{"compound": "V_O near the interface of amorphous HfO₂ deposited on monolayer WSe₂", "system": "3.2 Å into the amorphous HfO2 from interface 1, at a site bonded to 3 Hf", "method": "TASK", "remark": "one site in one model; one charge is only metastable; the defect moves or rebonds away from this site; the same calculation in HSE06 missed its lab check", "transition level above valence band of monolayer WSe2 (+1/0) [eV]": 1.97}